Computed values

Compound & Space group & System & experimental value & Method & Remark & Theoretical min. direct gap [eV] \\
\hline
3R-MoSe2 & R3m & sheet, 1 layer & bulk MoSe2 (P63/mmc): smallest direct gap = 1.57 eV (300 K, A exciton transition energy, exciton binding not added) & HSE06 & doubtful: the step to a band edge, which was taken from another method's bands, may not hold here & 2.133 \\
Al2NP & R3m, No. 160 & - & - & HSE06 & - & 0.168 \\
TiHf2S6 & C2/m, No. 12 & two-dimensional (2D) nanosheet, 1L & - & LDA & - & 0.542 \\
ZnWO4 & P2/c & - & - & HSE06@PBE & - & 4.678 \\
AlIn4N5 & C2/m, No. 12 & - & - & PBEsol+D3 & - & 0.818 \\
2H-SiC & - & (11-20) face, H-capped slab of thickness 9.3 Å & bulk SiC (cubic, F-43m): smallest direct gap = 6.0 eV (300 K) & PBE0@PBE & - & 4.496 \\
Ge2Si & P3m1, No. 156 & - & - & LDA & - & 0.535 \\
rutile SnO2 & P4_2/mnm, No. 136 & (0 0 1) face, 8.1 Å thick layer & bulk SnO2 (tetragonal, P42/mnm): band gap = 3.6 eV & HSE06@PBE & - & 1.940 \\